First-principles data

[r2SCAN] RhCuTe4 [P2/m], at 8 GPa (remark: without LO-TO splitting): highest optical phonon frequency at Γ = 230 cm-1
[r2SCAN] tetragonal CuIrNi [I4mm, #107], fixed CoNiCu cell (remark: without LO-TO splitting): highest optical phonon frequency at Γ = 321 cm-1
[HSE06] tetragonal As4Ga2SiZn [I-42m, #121], (100) plane strained biaxially by -2% (remark: without LO-TO splitting): highest optical phonon frequency at Γ = 406 cm-1
[r2SCAN] trigonal Cd2OS [P3m1, #156], pressure: 1.5 GPa (remark: without LO-TO splitting): highest optical phonon frequency at Γ = 429 cm-1
[PET-MAD-S 1.6 (machine-learned potential)] cubic Rh7W [Fm-3m, #225] (remark: without LO-TO splitting): highest optical phonon frequency at Γ = 236 cm-1
[PBEsol+U] Li3UO4 [I4/mmm] (remark: doubtful; without LO-TO splitting): highest optical phonon frequency at Γ = 598 cm-1
[r2SCAN] tetragonal Ba2In2O5 [I-42m, #121] (remark: without LO-TO splitting): highest optical phonon frequency at Γ = 696 cm-1
[PET-OMat-S+D3(BJ) (machine-learned potential)] monoclinic HfI2Se2 [C2/m, #12] (remark: without LO-TO splitting): highest optical phonon frequency at Γ = 302 cm-1
[HSE06] tetragonal MgPd2Pt [P4/mmm, #123], (001) plane strained biaxially by -1% (remark: without LO-TO splitting): highest optical phonon frequency at Γ = 257 cm-1
[PBEsol] monoclinic La2NaO6Ta [P2_1/c, #14], (010) plane strained biaxially by -0.8% (remark: without LO-TO splitting): highest optical phonon frequency at Γ = 728 cm-1
[r2SCAN] Fr2CuAgTiSe4 [C222], on the lattice of Fr2CuAgTiTe4 (remark: without LO-TO splitting): highest optical phonon frequency at Γ = 316 cm-1
[r2SCAN] Ca4Bi6O13 [Amm2], at 10 GPa (remark: without LO-TO splitting): highest optical phonon frequency at Γ = 722 cm-1